First-principles data

Crystal  Space group  Case  Method  Remark  Result
Ga₂BiSb  I4̄2d  wavelength: 633, thickness: 10  PBEsol  only rough, in a semimetal  intermediate-to-maximum principal plasma frequency ratio 1
ScZnGe  P6₃/mmc  -  r2SCAN  -  net magnetic moment μ 0.00 Bohr magnetons per atom
Hf₃SnO₈  P2  -  r2SCAN  -  density 8.90 g/cm3; energy relative to the most stable decomposition products 34 meV per atom; E_coh per atom 7.04 eV atom⁻¹
NaSc2S3  P-3m1  -  r2SCAN  -  shear modulus 46 GPa; Young's modulus of elasticity 113 GPa